| crystal | symmetry | functional | result |
|---|---|---|---|
| MnCr2GeSe6 | R3, rhombohedral | r2SCAN+U and HSE06 | elastic constant (C15) 2.4 GPa |
| GaAl2(PO4)3 | C2, monoclinic | r2SCAN meta-GGA | elastic constant (C46) 8.8 GPa |
| La5InSe8 | I-4, tetragonal | r2SCAN+rVV10 and r2SCAN | elastic constant (C16) 6.3 GPa |
| Ca2MgP2 | Cmc21, orthorhombic | r2SCAN meta-GGA | elastic constant (C11) 123 GPa; elastic constant (C12) 32.9 GPa; elastic constant (C13) 31.4 GPa; elastic constant (C22) 95.0 GPa; elastic constant (C23) 35.2 GPa; elastic constant (C33) 70.3 GPa |
| Ag3SbS4 | Pmn21 | r2SCAN meta-GGA | elastic constant (C11) 63.4 GPa; elastic constant (C12) 43.4 GPa; elastic constant (C13) 36.8 GPa; elastic constant (C22) 68.2 GPa; elastic constant (C23) 44.3 GPa; elastic constant (C33) 81.2 GPa |
| ZrGeTeSe3 | Cmc21, orthorhombic | r2SCAN+rVV10 and r2SCAN | elastic constant (C11) 108 GPa; elastic constant (C12) 14.2 GPa; elastic constant (C13) 14.6 GPa; elastic constant (C22) 28.0 GPa; elastic constant (C23) 17.0 GPa; elastic constant (C33) 75.4 GPa |
| La2BiO5 | C2, monoclinic | r2SCAN meta-GGA | elastic constant (C11) 186 GPa; elastic constant (C12) 58.6 GPa; elastic constant (C13) 56.9 GPa; elastic constant (C22) 129 GPa; elastic constant (C23) 57.2 GPa; elastic constant (C33) 197 GPa |
| AgPdF6 | Cc, monoclinic | r2SCAN and HSE06 | elastic constant (C11) 58.3 GPa; elastic constant (C12) 28.4 GPa; elastic constant (C13) 36.7 GPa; elastic constant (C22) 58.9 GPa; elastic constant (C23) 37.3 GPa; elastic constant (C33) 77.7 GPa |
| N2O3 | P212121, orthorhombic | r2SCAN+rVV10 and r2SCAN | elastic constant (C44) 7.1 GPa; elastic constant (C55) 2.6 GPa; elastic constant (C66) 5.3 GPa |
| TeSe2 | P21, monoclinic | r2SCAN+rVV10 and r2SCAN | elastic constant (C46) 1.6 GPa |
| Se2O2F2 | C2, monoclinic | r2SCAN+rVV10 and r2SCAN | elastic constant (C11) 38.5 GPa; elastic constant (C12) 3.0 GPa; elastic constant (C13) 6.6 GPa; elastic constant (C22) 52.3 GPa; elastic constant (C23) 5.5 GPa; elastic constant (C33) 33.1 GPa |
| Rb2Li5B7O14 | Ama2 | r2SCAN meta-GGA | elastic constant (C11) 45.9 GPa; elastic constant (C12) 10.7 GPa; elastic constant (C13) 10.5 GPa; elastic constant (C22) 130 GPa; elastic constant (C23) 26.5 GPa; elastic constant (C33) 181 GPa |